DFT results

Within LAK on r2SCAN geometries, a Ga atom (bonded to 5 O at 1.84 to 2.09 Å) in non-crystalline Ga2O3 (melt-quench model no. 6, without defects) (remark: such values missed their lab check; a learned potential made the glass) is found to have a quadrupole coupling C_Q of ⁷¹Ga of 9.0 MHz.

Within LAK on r2SCAN geometries, a Ga atom (bonded to 4 O; 3.26 Å from the defect) at interstitial H (charge -1; as H on metal; nearest metals Ga at 1.6 Å, Zn at 1.8 Å, Ga at 2.9 Å, Ga at 3.2 Å and Zn at 3.2 Å) in gallium zinc oxide (amorphous, 2 Ga per 1 Zn) (remark: such values missed their lab check; a learned potential made the glass; usually not the lowest form at this charge) is found to have a quadrupole coupling C_Q of ⁷¹Ga of 9.7 MHz.

Within r²SCAN, a Ga atom (bonded to 4 O; 2.51 Å from the defect) at an O vacancy (charge +2; the missing O was bonded to 3 Ga; nearest metals Ga at 2.2 Å, Ga at 2.4 Å, Ga at 2.5 Å, Ga at 2.5 Å and Ga at 2.8 Å) in gallium zinc oxide (amorphous, 5 Ga per 1 Zn) (remark: such values missed their lab check; a learned potential made the glass; includes a lasting rearrangement of the glass) is found to have a quadrupole coupling C_Q of ⁷¹Ga of -21.6 MHz and a field-gradient asymmetry η of 0.24.

Within r2SCAN with semicore states, a Ga atom (bonded to 4 O at 1.79 to 1.88 Å) in amorphous Ga-Zn oxide (Ga:Zn = 1:1) (defect-free, quenched sample 4) (remark: such values missed their lab check; a learned potential made the glass) is found to have a quadrupole coupling C_Q of ⁷¹Ga of 16.0 MHz.

A Ga atom (neighbours O at 1.80, 1.83 and 1.90 Å; H at 1.69 Å; nearest metal Zn at 2.87 Å; 1.6 Å from the defect) at an O vacancy holding one H (charge +1; as H on metal; the missing O was bonded to 2 In, 1 Ga and 1 Zn; nearest metals Ga at 1.6 Å, Zn at 2.1 Å, In at 2.4 Å, In at 2.5 Å and Ga at 3.2 Å) in non-crystalline In–Ga–Zn oxide with [In]:[Ga]:[Zn] = 4:1:1 was studied in HSE06 on r2SCAN geometries (remark: such values missed their lab check; a learned potential made the glass), where its quadrupole coupling C_Q of ⁷¹Ga equals 24.2 MHz and its field-gradient asymmetry η equals 0.77.

Within HSE06 on r2SCAN geometries, a Ga atom (bonded to 5 O; to 4 O without the defect; 2.69 Å from the defect) at an O vacancy holding one H (charge +1; as H on metal; the missing O was bonded to 3 Ga; nearest metals Ga at 1.9 Å, Ga at 2.3 Å, Ga at 2.7 Å, Ga at 2.9 Å and Ga at 2.9 Å) in indium gallium oxide (amorphous, 1 In per 2 Ga) (remark: such values missed their lab check; a learned potential made the glass) is found to have a quadrupole coupling C_Q of ⁷¹Ga of 21.0 MHz.

Within r²SCAN, a Ga atom (bonded to 4 O; 3.11 Å from the defect) at interstitial H (charge -1; as H on metal; nearest metals Ga at 1.5 Å, Ga at 2.4 Å, Ga at 2.8 Å, Ga at 3.1 Å and Ga at 3.3 Å) in non-crystalline In–Ga–Zn oxide with [In]:[Ga]:[Zn] = 2:3:1 (remark: such values missed their lab check; a learned potential made the glass; usually not the lowest form at this charge; includes a lasting rearrangement of the glass) is found to have a quadrupole coupling C_Q of ⁷¹Ga of -19.4 MHz and a field-gradient asymmetry η of 0.59.

A Ga atom (bonded to 4 O; 3.39 Å from the defect) at an O vacancy holding one H (charge +1; as H on metal; the missing O was bonded to 1 Ga and 3 Zn; nearest metals Ga at 1.8 Å, Zn at 2.1 Å, Zn at 2.4 Å, Zn at 2.5 Å and In at 3.2 Å) in amorphous In-Ga-Zn oxide (In:Ga:Zn = 3:2:1) was studied in LAK on r2SCAN geometries (remark: such values missed their lab check; a learned potential made the glass), where its quadrupole coupling C_Q of ⁷¹Ga equals 21.8 MHz.

Within r²SCAN, a Ga atom (bonded to 4 O; 2.74 Å from the defect) at interstitial H (charge -1; as H on metal; nearest metals Ga at 1.7 Å, Ga at 1.8 Å, Ga at 2.7 Å, Ga at 2.9 Å and Zn at 3.2 Å) in non-crystalline In–Ga–Zn oxide with [In]:[Ga]:[Zn] = 1:4:1 (remark: such values missed their lab check; a learned potential made the glass; usually not the lowest form at this charge) is found to have a quadrupole coupling C_Q of ⁷¹Ga of 19.5 MHz and a field-gradient asymmetry η of 0.25.

Within LAK on r2SCAN geometries, a Ga atom (bonded to 4 O; 3.55 Å from the defect) at interstitial H (charge -1; as H on metal; nearest metals Zn at 1.6 Å, Ga at 1.8 Å, Ga at 2.6 Å, Ga at 3.2 Å and In at 3.2 Å) in non-crystalline In–Ga–Zn oxide with [In]:[Ga]:[Zn] = 1:2:1 (remark: such values missed their lab check; a learned potential made the glass; usually not the lowest form at this charge; includes a lasting rearrangement of the glass; the sign means little, as η is near 1) is found to have a quadrupole coupling C_Q of ⁷¹Ga of -10.8 MHz.

Within HSE06 on r2SCAN geometries, a Ga atom (bonded to 4 O; 3.62 Å from the defect) at interstitial H (charge -1; as a hydroxyl; nearest metals Zn at 2.4 Å, Zn at 2.5 Å, Ga at 2.6 Å, Zn at 2.7 Å and Ga at 3.2 Å) in gallium zinc oxide (amorphous, 1 Ga per 2 Zn) (remark: such values missed their lab check; a learned potential made the glass; the structure isn't a minimum in HSE06; metals trap two of the electrons, and in HSE06 such forms are almost never as stable as charge +1; includes a lasting rearrangement of the glass) is found to have a quadrupole coupling C_Q of ⁷¹Ga of -6.3 MHz.

Within HSE06 on r2SCAN geometries, a Ga atom (bonded to 4 O; 2.90 Å from the defect) at an O vacancy holding two H (charge +2; as one H on metal and a hydroxyl; the missing O was bonded to 1 Ga and 3 Zn; nearest metals Ga at 1.6 Å, Zn at 2.1 Å, Zn at 2.1 Å, Zn at 2.6 Å and In at 3.4 Å) in non-crystalline In–Ga–Zn oxide with [In]:[Ga]:[Zn] = 1:3:6 (remark: such values missed their lab check; a learned potential made the glass) is found to have a quadrupole coupling C_Q of ⁷¹Ga of -12.5 MHz.

Within HSE06 on r2SCAN geometries, a Ga atom (bonded to 6 O; 3.72 Å from the defect) at an O vacancy holding one H (charge +1; as H on metal; the missing O was bonded to 2 In and 2 Ga; nearest metals In at 1.9 Å, Ga at 2.0 Å, In at 2.1 Å, Ga at 2.9 Å and Ga at 3.6 Å) in indium gallium oxide (amorphous, 2 In per 1 Ga) (remark: such values missed their lab check; a learned potential made the glass; includes a lasting rearrangement of the glass) is found to have a quadrupole coupling C_Q of ⁷¹Ga of 24.3 MHz.

Within r²SCAN, a Ga atom (bonded to 4 O; 3.24 Å from the defect) at interstitial H (charge -1; as a hydroxyl; nearest metals In at 2.6 Å, In at 2.6 Å, In at 3.0 Å, In at 3.0 Å and Ga at 3.2 Å) in indium gallium oxide (amorphous, 3 In per 1 Ga) (remark: such values missed their lab check; a learned potential made the glass; it may ionize in a larger cell; metals trap two of the electrons, and in HSE06 such forms are almost never as stable as charge +1; includes a lasting rearrangement of the glass) is found to have a quadrupole coupling C_Q of ⁷¹Ga of 25.1 MHz and a field-gradient asymmetry η of 0.27.

Within LAK on r2SCAN geometries, a Ga atom (with a share of the trapped electrons; neighbours O at 1.91, 1.98 and 1.98 Å; nearest metal Ga at 2.54 Å; 1.79 Å from the defect) at an O vacancy holding one H (charge -1; as H on metal; the missing O was bonded to 1 In and 2 Ga; nearest metals Ga at 1.7 Å, Ga at 1.8 Å, In at 2.4 Å, Zn at 2.8 Å and Zn at 3.2 Å) in non-crystalline InGaZnO4 (remark: such values missed their lab check; a learned potential made the glass; metals trap two of the electrons, and in HSE06 such forms are almost never as stable as charge +1) is found to have a quadrupole coupling C_Q of ⁷¹Ga of -29.4 MHz and a field-gradient asymmetry η of 0.37.

A Ga atom (bonded to 5 O; 3.90 Å from the defect) at interstitial H (charge -1; as H on metal; nearest metals Ga at 1.5 Å, Ga at 2.2 Å, Ga at 2.6 Å, Ga at 3.2 Å and Ga at 3.3 Å) in amorphous In-Ga oxide (In:Ga = 1:5) was studied in r²SCAN (remark: such values missed their lab check; a learned potential made the glass; usually not the lowest form at this charge), where its quadrupole coupling C_Q of ⁷¹Ga equals 15.3 MHz and its field-gradient asymmetry η equals 0.79.